## ZrTi4VN6 (P3m1)
optB88-vdW results
D(E) averaged from about 0.4 eV below to about 0.4 eV above E_F: 0.506 states/eV per atom

## YRh2GaBC (No. 42)
WC results
D(E) averaged from about 0.4 eV below to about 0.4 eV above E_F: 0.410 states/eV per atom

## Re2Se3Te (P-6m2)
rVV10 results
D(E) averaged from about 0.4 eV below to about 0.4 eV above E_F: 0.925 states/eV per atom
elastic stiffness c11: 54.30 GPa
elastic stiffness c12: 65.23 GPa
elastic stiffness c13: 19.65 GPa
elastic stiffness c33: 55.57 GPa
elastic stiffness c44: 14.37 GPa

## La5Si2O12 (No. 12)
optB88-vdW results
D(E) averaged from about 0.4 eV below to about 0.4 eV above E_F: 0.573 states/eV per atom

## ZrTa3Si4Te4 (No. 107)
vdW-DF-C09 results
D(E) averaged from about 0.4 eV below to about 0.4 eV above E_F: 0.385 states/eV per atom

## paramontroseite VO2, +1% biaxial strain in the (001) plane
r²SCAN results
D(E) averaged from about 0.4 eV below to about 0.4 eV above E_F: 0.435 states/eV per atom
degree of spin polarisation around E_F: 99.96 %
largest on-site spin moment: 0.930 μ_B
strain energy per atom: 1.216 meV atom⁻¹
average in-plane stress (tensile positive): 1.923 GPa

## Nb3WS8 (No. 12)
rVV10 results
D(E) averaged from about 0.4 eV below to about 0.4 eV above E_F: 0.539 states/eV per atom
Hill-averaged shear modulus G_H: 31.03 GPa
Hill Young's modulus E_H: 76.90 GPa
frequency of the highest optical mode at Γ in the computed cell: 380.6 cm⁻¹
VRH Poisson's ratio: 0.239

## YTa3Al8 (No. 160)
LDA results
D(E) averaged from about 0.4 eV below to about 0.4 eV above E_F: 0.466 states/eV per atom

## V3Zn6Al2Ga (No. 12), at 8 GPa
HSE results
D(E) averaged from about 0.4 eV below to about 0.4 eV above E_F: 0.221 states/eV per atom

## ZnAu (P-3m1), 3 + 3 superlattice
r2SCAN+SOC results
D(E) averaged from about 0.4 eV below to about 0.4 eV above E_F: 0.292 states/eV per atom

## LaYSc2Au4Ga4 (No. 12)
r²SCAN results
D(E) averaged from about 0.4 eV below to about 0.4 eV above E_F: 0.433 states/eV per atom

## CaCdCu4O6 (No. 25), +3% biaxial strain in the (100) plane
GGA-PBEsol results
D(E) averaged from about 0.4 eV below to about 0.4 eV above E_F: 0.301 states/eV per atom
strain energy per atom: 6.587 meV atom⁻¹
average in-plane stress (tensile positive): 2.933 GPa

## LaY2AlN (No. 123)
GGA-PBEsol results
D(E) averaged from about 0.4 eV below to about 0.4 eV above E_F: 0.462 states/eV per atom
Hill-averaged shear modulus G_H: 57.97 GPa
Hill Young's modulus E_H: 141.8 GPa
frequency of the highest optical mode at Γ in the computed cell: 391.7 cm⁻¹
VRH Poisson's ratio: 0.223
polycrystalline longitudinal sound velocity: 5.566 km s⁻¹

## TaIrNiAl (No. 160)
N12 results
D(E) averaged from about 0.4 eV below to about 0.4 eV above E_F: 0.770 states/eV per atom

## Eu4O4SeS (No. 12)
GGA-PBEsol results
D(E) averaged from about 0.4 eV below to about 0.4 eV above E_F: 2.060 states/eV per atom
degree of spin polarisation around E_F: 99.01 %
Hill-averaged shear modulus G_H: 49.18 GPa
Hill Young's modulus E_H: 126.3 GPa
frequency of the highest optical mode at Γ in the computed cell: 443.5 cm⁻¹
largest on-site spin moment: 6.116 μ_B

## Mo2N (Pmmn)
GGA-PBEsol results
D(E) averaged from about 0.4 eV below to about 0.4 eV above E_F: 0.415 states/eV per atom